Task: estimate the r²SCAN result for Cu$_{2}$CdSiTeSe$_{3}$ (space group No. 8).
Answer: n(Cu 3d) per atom summed over filled states 9.8, occupied Cu 3d band center relative to the valence band maximum -1.87 eV, n(Cd 4d) per atom summed over filled states 10, occupied Cd 4d band center relative to the valence band maximum -9.07 eV, n(Si 3p) per atom summed over filled states 2.3 and n(Te 5s) per atom summed over filled states 1.8

Q: What does r²SCAN give for Y5Sc2 (space group C2/c)?
A: The n(Y 4d) per atom summed over filled states is 2.1, the occupied Y 4d band center relative to the Fermi level is -1.01 eV, the n(Sc 3d) per atom summed over filled states is 1.7 and the occupied Sc 3d band center relative to the Fermi level is -0.84 eV.

Task: estimate the r²SCAN result for Zr$_{2}$PdGa$_{2}$ intermetallic (space group No. 127).
Answer: n(Zr 4d) per atom summed over filled states 3.0, occupied Zr 4d band center relative to the Fermi level -1.90 eV, n(Pd 4d) per atom summed over filled states 9.1, occupied Pd 4d band center relative to the Fermi level -3.43 eV, n(Ga 4s) per atom summed over filled states 1.1 and occupied Ga 4s band center relative to the Fermi level -6.89 eV

Task: estimate the r2SCAN+rVV10 result for C$_{12}$H$_{8}$N$_{4}$Nd$_{2}$O$_{14}$ (space group No. 15).
Answer: n(N 2p) per atom summed over filled states 3.6, occupied N 2p band center relative to the valence band maximum -4.68 eV, n(H 1s) per atom summed over filled states 0.5 and occupied H 1s band center relative to the valence band maximum -6.93 eV

Task: estimate the r2SCAN+U result for Zn$_{3}$Mn$_{2}$Si$_{4}$O$_{14}$ (space group No. 15).
Answer: n(O 2p) per atom summed over filled states 5.2 and occupied O 2p band center relative to the valence band maximum -3.74 eV

Q: What does r2SCAN+U give for the cesium thallium neptunium fluoride CsTlNpF$_{6}$ (space group No. 149)?
A: The n(Np 6d) per atom summed over filled states is 1.2, the occupied Np 6d band center relative to the valence band maximum is -4.39 eV, the n(Np 5f) per atom summed over filled states is 3.6, the occupied Np 5f band center relative to the valence band maximum is -0.81 eV, the n(F 2p) per atom summed over filled states is 5.5 and the occupied F 2p band center relative to the valence band maximum is -3.62 eV.

Q: What does r²SCAN give for the lanthanum magnesium iridium germanide La$_{2}$MgIr$_{3}$Ge$_{4}$ (space group No. 115)?
A: The n(Ge 4s) per atom summed over filled states is 1.4, the occupied Ge 4s band center relative to the Fermi level is -9.09 eV, the n(Ge 4p) per atom summed over filled states is 2.9 and the occupied Ge 4p band center relative to the Fermi level is -3.39 eV.

Task: estimate the r²SCAN result for MgTiIn$_{2}$ intermetallic (space group No. 123).
Answer: n(Ti 3d) per atom summed over filled states 3.1, occupied Ti 3d band center relative to the Fermi level -1.53 eV, n(In 5s) per atom summed over filled states 1.2, occupied In 5s band center relative to the Fermi level -6.25 eV, n(In 5p) per atom summed over filled states 2.6 and occupied In 5p band center relative to the Fermi level -3.31 eV

Task: estimate the r2SCAN+U result for AgV(SO$_{4}$)$_{2}$ (space group No. 148).
Answer: n(Ag 4d) per atom summed over filled states 10, occupied Ag 4d band center relative to the valence band maximum -1.49 eV, n(V 3d) per atom summed over filled states 3.1, occupied V 3d band center relative to the valence band maximum -2.13 eV, n(S 3p) per atom summed over filled states 1.2 and occupied S 3p band center relative to the valence band maximum -7.52 eV

Task: estimate the r2SCAN+rVV10 result for C9H8AgN5O3S2 (space group P21, no. 4).
Answer: n(Ag 4d) per atom summed over filled states 9.9, occupied Ag 4d band center relative to the valence band maximum -1.84 eV, n(C 2p) per atom summed over filled states 2.5, occupied C 2p band center relative to the valence band maximum -5.58 eV, n(O 2p) per atom summed over filled states 4.5 and occupied O 2p band center relative to the valence band maximum -3.30 eV

Q: What does r²SCAN give for TiRhIn intermetallic (space group No. 189)?
A: The n(Ti 3d) per atom summed over filled states is 2.8, the occupied Ti 3d band center relative to the Fermi level is -1.71 eV, the n(Rh 4d) per atom summed over filled states is 8.3, the occupied Rh 4d band center relative to the Fermi level is -2.68 eV, the n(In 5s) per atom summed over filled states is 1.1 and the occupied In 5s band center relative to the Fermi level is -6.40 eV.

Q: What does r2SCAN+U give for the actinium aluminum plutonium oxide AcAlPuO$_{6}$ (space group No. 149)?
A: The n(Al 3p) per atom summed over filled states is 0.6, the occupied Al 3p band center relative to the valence band maximum is -4.09 eV, the n(Ac 6d) per atom summed over filled states is 0.9, the occupied Ac 6d band center relative to the valence band maximum is -3.11 eV, the n(Ac 5f) per atom summed over filled states is 0.4 and the occupied Ac 5f band center relative to the valence band maximum is -2.41 eV.

Q: What does r²SCAN give for the neptunium iron germanide NpFe$_{2}$Ge$_{2}$ (space group No. 12)?
A: The n(Np 6d) per atom summed over filled states is 2.6, the occupied Np 6d band center relative to the Fermi level is -3.12 eV, the n(Np 5f) per atom summed over filled states is 4.1, the occupied Np 5f band center relative to the Fermi level is -0.97 eV, the n(Fe 3d) per atom summed over filled states is 6.7 and the occupied Fe 3d band center relative to the Fermi level is -2.82 eV.

Q: What does r²SCAN give for K$_{2}$Ag$_{2}$Au intermetallic (space group No. 71)?
A: The n(K 3p) per atom summed over filled states is 6.0, the occupied K 3p band center relative to the Fermi level is -15.35 eV, the n(Ag 4d) per atom summed over filled states is 9.9, the occupied Ag 4d band center relative to the Fermi level is -4.63 eV, the n(Au 5d) per atom summed over filled states is 9.9 and the occupied Au 5d band center relative to the Fermi level is -4.01 eV.

Task: estimate the r²SCAN result for YRuGe (space group I4/mmm).
Answer: n(Y 4d) per atom summed over filled states 2.0, occupied Y 4d band center relative to the Fermi level -2.32 eV, n(Ru 4d) per atom summed over filled states 7.4, occupied Ru 4d band center relative to the Fermi level -2.24 eV, n(Ge 4s) per atom summed over filled states 1.3 and occupied Ge 4s band center relative to the Fermi level -8.93 eV

Task: estimate the r²SCAN result for Sr3Al2Ge2 (space group Immm).
Answer: n(Al 3p) per atom summed over filled states 2.5, occupied Al 3p band center relative to the Fermi level -2.60 eV, n(Ge 4s) per atom summed over filled states 1.5, occupied Ge 4s band center relative to the Fermi level -8.46 eV, n(Ge 4p) per atom summed over filled states 3.8 and occupied Ge 4p band center relative to the Fermi level -2.09 eV

Q: What does r²SCAN give for La6NiRu2 (space group C2/m)?
A: The n(La 5d) per atom summed over filled states is 2.1, the occupied La 5d band center relative to the Fermi level is -1.69 eV, the n(La 4f) per atom summed over filled states is 0.2, the occupied La 4f band center relative to the Fermi level is -1.76 eV, the n(Ni 3d) per atom summed over filled states is 8.9 and the occupied Ni 3d band center relative to the Fermi level is -2.13 eV.

Q: What does r²SCAN give for the cesium lanthanum yttrium oxide Cs$_{4}$La$_{3}$YO$_{8}$ (space group No. 166)?
A: The n(Cs 5p) per atom summed over filled states is 5.9, the occupied Cs 5p band center relative to the valence band maximum is -8.02 eV, the n(La 5d) per atom summed over filled states is 1.2, the occupied La 5d band center relative to the valence band maximum is -1.48 eV, the n(La 4f) per atom summed over filled states is 0.2 and the occupied La 4f band center relative to the valence band maximum is -0.62 eV.

Q: What does r²SCAN give for MgSnGe2O6 (space group C2/c)?
A: The n(Sn 5s) per atom summed over filled states is 1.6, the occupied Sn 5s band center relative to the valence band maximum is -3.70 eV, the n(Sn 5p) per atom summed over filled states is 1.1, the occupied Sn 5p band center relative to the valence band maximum is -3.47 eV, the n(Ge 4s) per atom summed over filled states is 0.5 and the occupied Ge 4s band center relative to the valence band maximum is -8.90 eV.

Task: estimate the r²SCAN result for FrK(ClO$_{4}$)$_{2}$ (space group No. 166).
Answer: n(K 3p) per atom summed over filled states 6.0, occupied K 3p band center relative to the valence band maximum -10.51 eV, n(Cl 3p) per atom summed over filled states 1.4, occupied Cl 3p band center relative to the valence band maximum -6.96 eV, n(O 2p) per atom summed over filled states 4.7 and occupied O 2p band center relative to the valence band maximum -2.47 eV

Task: estimate the r²SCAN result for ZrNbTc2 (space group P4/mmm).
Answer: n(Zr 4d) per atom summed over filled states 3.0, occupied Zr 4d band center relative to the Fermi level -2.12 eV, n(Nb 4d) per atom summed over filled states 4.1, occupied Nb 4d band center relative to the Fermi level -2.53 eV, n(Tc 4d) per atom summed over filled states 6.2 and occupied Tc 4d band center relative to the Fermi level -2.04 eV

Q: What does r²SCAN give for the zinc gold fluoride ZnAuF$_{6}$ (space group No. 14)?
A: The n(Zn 3d) per atom summed over filled states is 9.9, the occupied Zn 3d band center relative to the valence band maximum is -4.16 eV, the n(Au 5d) per atom summed over filled states is 8.3, the occupied Au 5d band center relative to the valence band maximum is -4.73 eV, the n(F 2p) per atom summed over filled states is 5.6 and the occupied F 2p band center relative to the valence band maximum is -3.53 eV.

Q: What does r²SCAN give for the yttrium palladium antimonide Y$_{2}$Pd$_{6}$Sb$_{3}$ (space group No. 189)?
A: The n(Y 4d) per atom summed over filled states is 2.0, the occupied Y 4d band center relative to the Fermi level is -2.72 eV, the n(Pd 4d) per atom summed over filled states is 9.4, the occupied Pd 4d band center relative to the Fermi level is -3.22 eV, the n(Sb 5s) per atom summed over filled states is 1.5 and the occupied Sb 5s band center relative to the Fermi level is -10.61 eV.

Q: What does r²SCAN give for Rb$_{3}$Y$_{2}$(BO$_{3}$)$_{3}$ (space group No. 33)?
A: The n(Rb 4p) per atom summed over filled states is 5.9, the occupied Rb 4p band center relative to the valence band maximum is -9.24 eV, the n(Y 4d) per atom summed over filled states is 1.2, the occupied Y 4d band center relative to the valence band maximum is -2.93 eV, the n(B 2p) per atom summed over filled states is 1.1 and the occupied B 2p band center relative to the valence band maximum is -3.91 eV.

Task: estimate the r2SCAN+rVV10 result for Cs2NiAs2 (space group Cmcm).
Answer: n(As 4p) per atom summed over filled states 4.0 and occupied As 4p band center relative to the valence band maximum -2.79 eV

Q: What does r²SCAN give for barringerite (Fe$_{2}$P)?
A: The n(Fe 3d) per atom summed over filled states is 6.9, the occupied Fe 3d band center relative to the Fermi level is -2.54 eV, the n(P 3p) per atom summed over filled states is 3.8 and the occupied P 3p band center relative to the Fermi level is -5.77 eV.

Q: What does r²SCAN give for the lithium yttrium bismuth selenide Li$_{3}$Y$_{2}$BiSe$_{6}$ (space group No. 12)?
A: The n(Y 4d) per atom summed over filled states is 1.8, the n(Bi 6s) per atom summed over filled states is 2.0, the occupied Bi 6s band center relative to the valence band maximum is -9.76 eV, the n(Bi 6p) per atom summed over filled states is 2.2, the n(Se 4p) per atom summed over filled states is 4.9 and the occupied Se 4p band center relative to the valence band maximum is -1.79 eV.

Task: estimate the r²SCAN result for the hafnium gallium antimonide Hf$_{10}$Ga$_{3}$Sb$_{3}$ (space group No. 189).
Answer: n(Sb 5s) per atom summed over filled states 1.3, occupied Sb 5s band center relative to the Fermi level -10.88 eV, n(Sb 5p) per atom summed over filled states 3.5 and occupied Sb 5p band center relative to the Fermi level -4.24 eV

Task: estimate the r²SCAN result for Ac$_{3}$PaP$_{2}$N$_{8}$ (space group No. 164).
Answer: n(Ac 6d) per atom summed over filled states 1.2, occupied Ac 6d band center relative to the valence band maximum -2.77 eV, n(Ac 5f) per atom summed over filled states 0.4, occupied Ac 5f band center relative to the valence band maximum -2.24 eV, n(Pa 6d) per atom summed over filled states 1.9 and occupied Pa 6d band center relative to the valence band maximum -4.21 eV

Q: What does r²SCAN give for ordered SrCu$_{2}$Sn$_{1.5}$Ge$_{0.5}$ (space group No. 115)?
A: The n(Cu 3d) per atom summed over filled states is 9.7, the occupied Cu 3d band center relative to the Fermi level is -3.19 eV, the n(Sn 5s) per atom summed over filled states is 1.6, the occupied Sn 5s band center relative to the Fermi level is -7.41 eV, the n(Sn 5p) per atom summed over filled states is 3.4 and the occupied Sn 5p band center relative to the Fermi level is -2.54 eV.

Task: estimate the r2SCAN+rVV10 result for C$_{10}$H$_{12}$IN$_{3}$ (space group No. 2).
Answer: n(C 2p) per atom summed over filled states 2.8, occupied C 2p band center relative to the valence band maximum -5.41 eV, n(H 1s) per atom summed over filled states 0.7, occupied H 1s band center relative to the valence band maximum -6.07 eV, n(N 2p) per atom summed over filled states 2.4 and occupied N 2p band center relative to the valence band maximum -5.98 eV

Task: estimate the r2SCAN+rVV10 result for CH$_{6}$Br$_{3}$HgP (space group No. 1).
Answer: n(Br 4p) per atom summed over filled states 5.6 and occupied Br 4p band center relative to the valence band maximum -1.08 eV